- monoclinic ordered Ta0.5Nb0.5C (#12), (010) slab, 9.5 Å slab: DFT-PBE density of states within about 0.2 eV of the Fermi level 0.384 states/eV per atom
- trigonal H2P2ZrO6 (#164), 2D form, 1-layer slab: PBE+D3(BJ) electron affinity 2.20 eV